DFT results

Within LDA, a bismuth-for-magnesium substitution (BiMg) in MgO (1/16 substitution) (remark: doubtful) is found to have a total magnetization of the cell of 0.483 μ_B and a max. atomic spin moment m_s of 0.131 μ_B.
A germanium-for-antimony substitution (GeSb) in InSb (1/16 substitution) was studied in HSEsol (remark: doubtful: the run may have ended in a false, metastable or unconverged electronic or spin state), where its total magnetization of the cell equals 3 μ_B and its max. atomic spin moment m_s equals 0.147 μ_B.
Within LDA, a neutral vacancy on the fluorine sublattice (VF) in cubic RbCaF3 (supercell size: 40 atoms) (remark: doubtful: a missing or small moment may come from starting with too little spin, or none) is found to have a total magnetization of the cell of 0.000 μ_B and a max. atomic spin moment m_s of 0.000 μ_B.
Within PBE+D3(BJ), a phosphorus-for-tellurium substitution (PTe) (site 2 of 3) in ordered GaTe0.75Se0.25 (space group P3m1) (1/12 substitution) (remark: doubtful: the moment doesn't fit the electron count, so bands are partly filled on this k-mesh) is found to have a total magnetization of the cell of 0.552 μ_B and a max. atomic spin moment m_s of 0.030 μ_B.
Within rev-vdW-DF2, C substituting for N (next to 3 Al and 3 Y) in Y2ScAlN4 (space group R-3m) (1 in 16) is found to have a total magnetization of the cell of 0.926 μ_B and a max. atomic spin moment m_s of 0.256 μ_B.
Neutral iodine on the chlorine site (ICl) in H12CrN4Cl2I (space group C2/m) (supercell size: 40 atoms) was studied in LDA+U, where its total magnetization of the cell equals 6 μ_B and its max. atomic spin moment m_s equals 2.551 μ_B.
Within PBEsol0, a neutral Ba vacancy (8-fold site) in Ba3SnS5 (space group I4/mcm) (36-atom cell) (remark: doubtful) is found to have a total magnetization of the cell of 2 μ_B.
A neutral Mg vacancy in inverse spinel MgGa2O4 (space group Imma) (28-atom cell) was studied in r2SCAN+D3(BJ), where its total magnetization of the cell equals 2 μ_B and its max. atomic spin moment m_s equals 0.350 μ_B.
A bismuth-for-selenium substitution (BiSe) (next to 2 Mo and 1 W) in ordered W0.5Mo0.5Se2 (space group Pmmn) (6.25% Bi doping) was studied in r2SCAN+rVV10, where its total magnetization of the cell equals 0.997 μ_B and its max. atomic spin moment m_s equals 0.184 μ_B.
Within WC, a neutral vacancy on the titanium sublattice (VTi) (site 2 of 2) in ordered Hf0.25Ti0.75O2 (space group C222) (supercell size: 36 atoms) is found to have a total magnetization of the cell of 4 μ_B and a max. atomic spin moment m_s of 1.062 μ_B.
A neutral vacancy on the phosphorus sublattice (VP) in wurtzite AlP (space group P6_3mc) (supercell size: 36 atoms) was studied in GGA-PBEsol (remark: doubtful), where its total magnetization of the cell equals 0.249 μ_B and its max. atomic spin moment m_s equals 0.014 μ_B.
Within PBE+D3(BJ), a phosphorus-for-sulfur substitution (PS) (site 1 of 5) in Sn3S5Se (space group P3m1) (1/20 substitution) (remark: doubtful) is found to have a total magnetization of the cell of 0.202 μ_B and a max. atomic spin moment m_s of 0.023 μ_B.
Neutral lithium at an interstitial site (Li(i)) in CdCl2-type NiI2 (supercell size: 24 atoms) was studied in rev-vdW-DF2 (remark: doubtful), where its total magnetization of the cell equals 0.002 μ_B and its max. atomic spin moment m_s equals 1.131 μ_B.
F substituting for O (next to 2 Al and 2 Sc) in ScAlO3 (space group R32) (1 in 24) was studied in r²SCAN (remark: doubtful), where its total magnetization of the cell equals 0.000 μ_B and its max. atomic spin moment m_s equals 0.000 μ_B.
Within GGA-PBE, a selenium-for-chlorine substitution (SeCl) in chloromagnesite (MgCl2) (doped with 12.5% selenium and biaxially strained by +2% in the (0001) plane) is found to have a total magnetization of the cell of 1 μ_B and a max. atomic spin moment m_s of 0.479 μ_B.
A magnesium-for-lutetium substitution (MgLu) in LaY2LuO6 (space group P3m1) (1/4 substitution) was studied in LDA, where its total magnetization of the cell equals 0.972 μ_B and its max. atomic spin moment m_s equals 0.129 μ_B.
A neutral vacancy on the oxygen sublattice (v(O)) (site 3 of 3) in ZnV2O6 (space group C2) (supercell size: 36 atoms) was studied in r²SCAN, where its total magnetization of the cell equals 2 μ_B and its max. atomic spin moment m_s equals 0.658 μ_B.
A gallium-for-cobalt substitution (GaCo) in CoRh2O4 (space group I4_1/amd) (1/4 substitution) was studied in GGA-PBEsol (remark: doubtful: the moment doesn't fit the electron count, so bands are partly filled on this k-mesh), where its total magnetization of the cell equals 2.38 μ_B and its max. atomic spin moment m_s equals 2.265 μ_B.
Within LDA, an arsenic-for-oxygen substitution (AsO) (5-fold site) in BaSrTi2O6 (space group I4mm) (4.17% As doping) is found to have a total magnetization of the cell of 1 μ_B and a max. atomic spin moment m_s of 0.599 μ_B.
A neutral vacancy on the hydrogen sublattice (VH) (next to 1 F) in H4PF (space group P6_3mc) (supercell size: 36 atoms) was studied in GGA-PBEsol, where its total magnetization of the cell equals 1 μ_B.
A neutral native tellurium interstitial (Te(i)) in CsGdCdTe3 (space group Cmcm) (supercell size: 36 atoms) was studied in GGA-PBEsol (remark: doubtful), where its total magnetization of the cell equals 42 μ_B.
A neutral vacancy on the antimony sublattice (VSb) in AlSb (space group P3m1) (+1% biaxial strain in the (0001) plane, 36-atom supercell) was studied in GGA-PBE (remark: doubtful), where its total magnetization of the cell equals 0.248 μ_B and its max. atomic spin moment m_s equals 0.012 μ_B.
Within GGA-PBE, a neutral vacancy on the cadmium sublattice (VCd) in Cd2Sn3O8 (space group C2/m) (supercell size: 26 atoms) is found to have a total magnetization of the cell of 1.999 μ_B and a max. atomic spin moment m_s of 0.358 μ_B.
A germanium-for-indium substitution (GeIn) in Cs2AgInCl6 double perovskite (1/4 substitution) was studied in GGA-PBEsol (remark: doubtful), where its total magnetization of the cell equals 0.495 μ_B and its max. atomic spin moment m_s equals 0.100 μ_B.
S substituting for Br (site 2 of 2) in Ba4GeBr4 (space group P-43m) (6.25% S) was studied in GGA-PBEsol (remark: doubtful), where its total magnetization of the cell equals 0.242 μ_B and its max. atomic spin moment m_s equals 0.025 μ_B.
A neutral vacancy on the manganese sublattice (VMn) in MnSe (space group P-3m1) (supercell size: 36 atoms) was studied in revTPSS (remark: doubtful: the moment doesn't fit the electron count, so bands are partly filled on this k-mesh), where its total magnetization of the cell equals 4.432 μ_B and its max. atomic spin moment m_s equals 3.960 μ_B.
Within GGA-PBE, a neutral Hf vacancy in Hf3GeO8 (space group P-43m) (24-atom cell) is found to have a total magnetization of the cell of 4 μ_B and a max. atomic spin moment m_s of 0.473 μ_B.
Within GGA-PBEsol, a neutral vacancy on the phosphorus sublattice (VP) in ordered AlP0.5As0.5 (space group P-4m2) (supercell size: 64 atoms) is found to have a total magnetization of the cell of 1 μ_B and a max. atomic spin moment m_s of 0.042 μ_B.
A chlorine-for-selenium substitution (ClSe) in ordered WS1.75Se0.25 (space group P3m1) (1/4 substitution) was studied in PBE0 (remark: doubtful), where its total magnetization of the cell equals 0.500 μ_B and its max. atomic spin moment m_s equals 0.073 μ_B.
Within r²SCAN, an aluminum-for-tin substitution (AlSn) (site 3 of 4) in Sn4SiGeN8 (space group Pm) (25% Al doping) (remark: doubtful: the cell isn't fully relaxed) is found to have a total magnetization of the cell of 0.255 μ_B and a max. atomic spin moment m_s of 0.093 μ_B.
Within r²SCAN, a phosphorus-for-oxygen substitution (PO) (site 2 of 6) in MgCdZn6O8 (space group Cm) (1/16 substitution) (remark: doubtful) is found to have a total magnetization of the cell of 0.333 μ_B and a max. atomic spin moment m_s of 0.092 μ_B.
A neutral vacancy on the bismuth sublattice (VBi) in cubic Na3Bi (supercell size: 32 atoms) was studied in PBEsol+D3(BJ), where its total magnetization of the cell equals 1.04 μ_B and its max. atomic spin moment m_s equals 0.010 μ_B.